Calculated properties

r2SCAN on r2SCAN+rVV10 geometries gives a free-standing (100) film of 6 cation layers cut from polar orthorhombic (Pca21) Hf0.5Zr0.5O2 (polar axis c, Hf and Zr in alternate planes, 1×2 cell, bare, doped with 1 Zn for Hf and 1 O vacancy per 51 Å² cell, dopants in the outermost cation layer at the face with the lower vacuum level before doping) (remark: the same calculation in r2SCAN+rVV10 missed its lab check; the doped film is only metastable with the dopants in the middle; includes a rearrangement of a face with the dopants in the middle) a Zn dopant segregation energy from the center of the film (negative favors segregation) of -1.539 eV per Zn.

r2SCAN+rVV10 predicts that a vacuum-separated ZrO2 (001) slab containing 6 cation planes and constructed from the non-centrosymmetric orthorhombic structure (space group Pca2_1) (c-axis polarization, 1×2 cell (53 Å²) containing 1 O vacancy and 1 Zn in place of Zr, the dopants in the outermost cation plane on the P− side, with 2 OH⁻ adsorbed on P+ and 2 H⁺ on P−) (remark: this method missed its lab check; the doped film is only metastable with the dopants in the middle; includes a rearrangement of a face with the dopants in the middle) has a Zn dopant segregation energy from the center of the film (negative favors segregation) of -0.918 eV per Zn.